First-principles data

Q: What does r2SCAN+rVV10 give for monoclinic Al2Ag2TeS3 (C2)?
A: The ρ_calc is 4.45 g/cm^3, the energy above the convex hull of competing phases is 70 meV atom⁻¹ and the cohesion energy is 3.94 eV per atom.

Task: estimate the r2SCAN+rVV10 result for Sc3RuBr4 (P21/m).
Answer: bulk elastic modulus 22 GPa

Q: What does r2SCAN give for cubic ordered Ge0.875Si0.125 (P-43m)?
A: The average volume per atom is 22.4 Å³ per atom.

Q: What does r2SCAN give for the hexagonal OsCeRa2O6 (11-20) surface (P6_3/mmc) (remark: with the H2O split)?
A: The adsorption energy for H2O bound to a cationic metal or metalloid centre is -2.40 eV.